DFT results

(101) face of alpha-cristobalite SiO₂ carrying 4.9 hydroxyls per square nanometre as single silanols, C atom (in C4H10AlO; bonded to 3 H and Al) of the adsorbed product of the step O-H* + AlMe2(OiPr) → O-AlMe(OiPr)* + CH4, at a coverage of 0.61/nm²; PBEsol ΔSCF on r²SCAN+rVV10 geometries (remark: not checked against measurements; the product may have lower forms); ΔBE(C 1s) vs. C bonded to 3 H and Al in AlMe2(OiPr)(g) -0.50 eV
bare Ru(0001), C atom (in C5H5; bonded to H and 2 C, and to Ru of the surface; one of 4 alike) of the adsorbed product of the step RuCp2 → Ru(C5H5)* + C5H5*, coverage 0.99 per nm²; r²SCAN ΔSCF on r²SCAN+rVV10 geometries (remark: not checked against measurements; the product may have lower forms); vacuum-referenced C 1s binding-energy shift (work function of the adsorbate-free surface added) vs. C bonded to H, 2 C and Ru in gas-phase bis(cyclopentadienyl)ruthenium -1.04 eV; initial-state part of the C 1s shift (relative to C bonded to H, 2 C and Ru in gaseous RuCp2, after adding the adsorbate-free surface's work function) 1.46 eV; final-state (screening) part of the C 1s shift (relative to C bonded to H, 2 C and Ru in gaseous RuCp2, after adding the adsorbate-free surface's work function) -2.50 eV
Ir(111)-(2×2) with 0.25 ML of O in fcc sites, C atom (bonded to 2 O and C, and to O of the surface) of intact adsorbed CF3COOH, at a coverage of 0.98/nm²; PBEsol ΔSCF on r²SCAN+rVV10 geometries (remark: not checked against measurements; at best metastable, as a reacted form is lower; a bond of the surface opens); C 1s core-electron binding energy shift (ΔCEBE) from C attached to 2 O and another C in an isolated CF₃COOH molecule, with the adsorbate-free slab's work function added -2.75 eV
bare monoclinic HfO2(001), C atom (in C2H5O; bonded to 3 H and C) of reacted EtOH (split into C2H5O (on Hf) and H (on O)), coverage 0.95 per nm²; r²SCAN ΔSCF on r²SCAN+rVV10 geometries (remark: not checked against measurements; the surface is metastable, as it has a lower form; other products may be lower); core-level C 1s binding-energy shift (relative to C bonded to 3 H and C in gaseous EtOH) -0.45 eV; initial-state part of the C 1s shift (relative to C bonded to 3 H and C in gaseous EtOH) 0.82 eV; final-state (screening) part of the C 1s shift (relative to C bonded to 3 H and C in gaseous EtOH) -1.27 eV
(2×1)-reconstructed Si(100) surface with one Si–OH and one Si–H per dimer, all Si–OH on the same side of the row, C atom (in a molecule with no bond to the surface; bonded to 3 H and C) of intact adsorbed acetic acid, at a coverage of 0.85/nm²; r²SCAN ΔSCF on r²SCAN+rVV10 geometries (remark: not checked against measurements; at best metastable, as a reacted form is lower); BE(C 1s) − BE(C 1s, C bonded to 3 H and C in AcOH gas) -1.38 eV; ΔBE_initial-state(C 1s) vs. C bonded to 3 H and C in AcOH(g) 0.00 eV; final-state contribution to the C 1s core-level shift relative to C bonded to 3 H and C in gas-phase AcOH -1.38 eV
hydroxylated α-Al₂O₃(0001) surface with 15.3 bridging OH groups per nm², C atom (in C13H17HfO; bonded to 3 H and C; C-C 1.49 Å) of the adsorbed product of the step O-H* + Hf(MeCp)2Me(OMe) → O-Hf(MeCp)2(OMe)* + CH4, at a coverage of 0.73/nm²; r²SCAN ΔSCF on r²SCAN+rVV10 geometries (remark: not checked against measurements; the product may have lower forms); core-level C 1s binding-energy shift (relative to C bonded to 3 H and C in gaseous Hf(MeCp)2Me(OMe)) -1.93 eV; initial-state part of the C 1s shift (relative to C bonded to 3 H and C in gaseous Hf(MeCp)2Me(OMe)) -1.20 eV; final-state (screening) part of the C 1s shift (relative to C bonded to 3 H and C in gaseous Hf(MeCp)2Me(OMe)) -0.73 eV
Mo(110)-(2×1)-O (θ = 1/2, 3-fold hollow sites), C atom (in C2H5Zn; bonded to 2 H, C and Zn) of reacted ZnEt2 (split into C2H5Zn (on Mo) and C2H5 (on Mo)), at a coverage of 0.89/nm²; r²SCAN ΔSCF on r²SCAN+rVV10 geometries (remark: not checked against measurements; other products may be lower); core-level C 1s binding-energy shift (relative to C bonded to 2 H, C and Zn in gaseous ZnEt2, after adding the adsorbate-free surface's work function) -1.25 eV; initial-state part of the C 1s shift (relative to C bonded to 2 H, C and Zn in gaseous ZnEt2, after adding the adsorbate-free surface's work function) 0.85 eV; final-state (screening) part of the C 1s shift (relative to C bonded to 2 H, C and Zn in gaseous ZnEt2, after adding the adsorbate-free surface's work function) -2.10 eV
bare amorphous InGaZnO4, C atom (in C6H15O3Si; bonded to 3 H and C; one of 3 alike) of reacted Si(OEt)4 (split into C6H15O3Si (on O and Zn) and C2H5O (on Zn)), coverage 0.86 per nm²; r²SCAN ΔSCF on r²SCAN+rVV10 geometries (remark: not checked against measurements; one small patch, and a learned potential made the glass; other products may be lower); core-level C 1s binding-energy shift (relative to C bonded to 3 H and C in gaseous Si(OEt)4) 0.05 eV; initial-state part of the C 1s shift (relative to C bonded to 3 H and C in gaseous Si(OEt)4) 1.14 eV; final-state (screening) part of the C 1s shift (relative to C bonded to 3 H and C in gaseous Si(OEt)4) -1.09 eV
β-Si3N4(0001) with 6.0 NH2 and 6.0 NH per nm², C atom (in C5H13O2Si; bonded to 3 H and O; 3.2 Å above the adsorbate-free surface's top heavy atom) of the adsorbed product of the step N-H* + Si(nPr)(OMe)3 → N-Si(nPr)(OMe)2* + MeOH, coverage 0.67 per nm²; PBEsol ΔSCF on r²SCAN+rVV10 geometries (remark: not checked against measurements; the product may have lower forms); core-level C 1s binding-energy shift (relative to C bonded to 3 H and O in gaseous Si(nPr)(OMe)3) -1.13 eV